Simulation summary

* K₃CrH₆ (space group Fm-3m), (1 1 0) slab, film 11.9 angstroms in thickness: HLE16 magnetic moment 0.30 μB/atom
* Ba₄Ta₂O₉ (space group P6₃/m), In incorporated on the Ta sublattice (InTa), 1/4 substitution: BEEF-vdW ΔE_sub 9.35 eV
* La₂PtAu₃Al₄ (space group P-4m2), neutral La monovacancy (VLa), 30-atom supercell, elemental reference states: r²SCAN+SOC (remark: doubtful: it includes the strain energy of another functional's geometry) E_f 4.28 eV
* Rb₂MnHgCl₆ (space group R-3), (11-20) slab, film 10.9 angstroms in thickness: DFT-r2SCAN (remark: not the ground state) γ_surf 0.15 J m-2